DFT results

1. clean (110)-oriented In0.5Ga0.5As surface, N atom (in F2N; bonded to 2 F, and to As of the surface) of reacted NF3 (split into F2N (on As) and F (on Ga and In)), adsorbate coverage of 0.69 per nm²: r2SCAN ΔSCF on r2SCAN+rVV10 geometries (remark: not checked against measurements; the alloy is an ordered stand-in; other products may be lower; less sure, as electrons probably drifted into a level that the hole pulls down) ΔBE(N 1s) vs. gas-phase NF3 (reference N bonded to 3 F) -7.54 eV, final-state contribution to the N 1s core-level shift relative to N bonded to 3 F in gas-phase NF3 -3.79 eV
2. clean (110)-oriented RuAl surface, N atom (in C8H24N4Ta; bonded to 2 C and Ta, and to Ru of the surface; one of 2 alike) of reacted Ta(NMe2)5 (split into C8H24N4Ta (on Al and Ru), C2H5N (on Al and Ru) and H (on Ru)), adsorbate coverage of 1.00 per nm²: RPBE ΔSCF on r2SCAN+rVV10 geometries (remark: not checked against measurements; other products may be lower) core-level N 1s binding-energy shift (relative to N bonded to 2 C and Ta in gaseous Ta(NMe2)5, a mean over 5 such atoms, after adding the adsorbate-free surface's work function) 0.29 eV
3. 4H-SiC [P63mc], interstitial N next to interstitial N, 4H polytype, charge -2, on the C site with 4 Si at 1.88 to 1.90 Å, atom: N with 1 C at 1.44 Å and 2 Si at 1.67 to 1.75 Å, part of the defect: r2SCAN ΔSCF (remark: such values missed their lab check) N 1s core-level binding energy shift relative to substitutional N on the C site in charge state +1 -3.46 eV, initial-state N 1s binding-energy shift with respect to the N_C defect with charge +1 -3.77 eV, core-hole screening contribution to the N 1s binding-energy shift with respect to substitutional N_C with charge +1 0.31 eV
4. SiO2/Si3N4 stack, N atom (bonded to 3 Si at 1.73 to 1.85 Å; 2.6 Å from the defect's centre; 1.1 Å into the amorphous Si3N4 from the interface) at an O vacancy (charge 0; 0.4 Å into the amorphous SiO2 from the interface) in a stack: r2SCAN ΔSCF on HSE06 geometries (remark: atoms' shifts narrowly missed their lab check; one small model of the interface) N 1s binding energy shift relative to the average inside the defect-free amorphous Si3N4 0.59 eV
5. dried amorphous SiO2, with strained, exposed Si and 1.4 free OH per nm², N atom (bonded to 2 C and Ta, and to Si of the surface; one of 2 alike) of intact adsorbed Ta(NMe2)5, coverage 0.69 per nm²: PBEsol ΔSCF on r2SCAN+rVV10 geometries (remark: not checked against measurements; one small patch, and a learned potential made the glass; the surface is metastable, as it has a lower form; at best metastable, as a reacted form is lower) core-level N 1s binding-energy shift relative to N bonded to 2 C and Ta in gaseous Ta(NMe2)5, a mean over 5 such atoms 1.52 eV
6. amorphous HfO2 with a surface OH density of 6.7 nm⁻², N atom (bonded to 2 C and Hf; accepting an H bond from O) of intact adsorbed HfCp(NMe2)3, adsorbate coverage of 0.84 per nm²: HSE06 ΔSCF on r2SCAN+rVV10 geometries (remark: not checked against measurements; one small patch, and a learned potential made the glass; at best metastable, as a reacted form is lower; a bond of the surface opens) core-level shift of N 1s, referenced to N bonded to 2 C and Hf in isolated HfCp(NMe2)3, mean of 3 such atoms -0.23 eV
7. a-Si3N4 with 4.3 NH2/nm² and 4.3 NH/nm², N atom (in a molecule with no bond to the surface; bonded to H and 2 Si) of intact adsorbed SiMe3(NHSiMe3), adsorbate coverage of 0.86 per nm²: r2SCAN ΔSCF on r2SCAN+rVV10 geometries (remark: not checked against measurements; one small patch, and a learned potential made the glass; the surface is metastable, as it has a lower form) N 1s binding energy shift referenced to N bonded to H and 2 Si in gaseous SiMe3(NHSiMe3) -1.65 eV, initial-state part of the N 1s shift (relative to N bonded to H and 2 Si in gaseous SiMe3(NHSiMe3)) -0.58 eV, final-state (screening) part of the N 1s shift (relative to N bonded to H and 2 Si in gaseous SiMe3(NHSiMe3)) -1.07 eV
8. (0001) surface of ruthenium with every fcc hollow occupied by one hydrogen atom, N atom (bonded to 3 C and Al) of intact adsorbed AlH3(NMe3), adsorbate coverage of 0.99 per nm²: r2SCAN ΔSCF on r2SCAN+rVV10 geometries (remark: not checked against measurements; the hole is probably overscreened in this small cell) core-level N 1s binding-energy shift (relative to N bonded to 3 C and Al in gaseous AlH3(NMe3), after adding the adsorbate-free surface's work function) -0.39 eV, final-state (screening) part of the N 1s shift (relative to N bonded to 3 C and Al in gaseous AlH3(NMe3), after adding the adsorbate-free surface's work function) -1.62 eV
9. wurtzite GaN [P63mc], B on Ga's site next to interstitial Li, charge +1, atom: N with 1 B at 1.68 Å, 3 Ga at 2.01 to 2.05 Å and 1 Li at 2.29 Å, 1.7 Å from the defect: HSE06 ΔSCF on r2SCAN geometries (remark: such values missed their lab check) N 1s core-electron binding energy shift (ΔCEBE) relative to the pristine lattice 0.71 eV
10. Al0.25Ga0.75N capped with Si3N4 on its polar surfaces, N atom (bonded to 1 N at 1.65 Å, 2 Si at 1.75 to 1.86 Å and 1 Ga at 2.10 Å; 3.4 Å from the defect's centre; 1.3 Å into the amorphous Si3N4 from the interface at the metal face (0001) of Al0.25Ga0.75N) at an N dangling bond (backed by two Si and one Al) with Se in place of the N (charge +2; 1.4 Å into the amorphous Si3N4 from the interface at the metal face (0001) of Al0.25Ga0.75N) in a stack: HSE06 ΔSCF (remark: atoms' shifts narrowly missed their lab check; one small model of the interface; includes a wider rearrangement of the stack; its carriers may lie in a trap of the stack's own; a bond of the stack has broken) N 1s BE shift vs. the same atom without the defect 3.14 eV
11. hydroxylated α-Al2O3(0001), with 15.3 bridging OH per nm², N atom (in a molecule with no bond to the surface; bonded to 2 C and Hf; one of 4 alike) of intact adsorbed Hf(NEt2)4, coverage 0.73 per nm²: r2SCAN ΔSCF on r2SCAN+rVV10 geometries (remark: not checked against measurements) ΔEB(N 1s) vs. N bonded to 2 C and Hf in gas-phase Hf[N(C2H5)2]4 -0.65 eV, initial-state part of the N 1s shift (relative to N bonded to 2 C and Hf in gaseous Hf(NEt2)4) 0.08 eV, final-state (screening) part of the N 1s shift (relative to N bonded to 2 C and Hf in gaseous Hf(NEt2)4) -0.73 eV
12. hexagonal BN, Si_{B}-V_{B} complex, at the measured lattice, charge -2, atom: N with 2 B at 1.42 to 1.59 Å and 1 Si at 1.64 Å, part of the defect: r2SCAN ΔSCF (remark: such values missed their lab check) N 1s core-electron binding energy shift (ΔCEBE) relative to the pristine lattice -2.74 eV, N 1s BE shift due to initial-state effects, relative to the perfect lattice -2.61 eV, final-state term of the N 1s CLS (referenced to the defect-free bulk) -0.13 eV